Computed values

compound	symmetry	theory	migration barrier for interstitial Cu along the easiest path [eV]
X2-Y₂SiO₅	-	r2SCAN (on a learned potential's structures, which DFT didn't relax again where its forces were small, with any size correction from that potential's own relaxations)	0.96
monoclinic PrFeGe₂O₇	P2₁/c	r2SCAN+U (on a learned potential's structures, which DFT didn't relax again where its forces were small, with any size correction from that potential's own relaxations)	0.7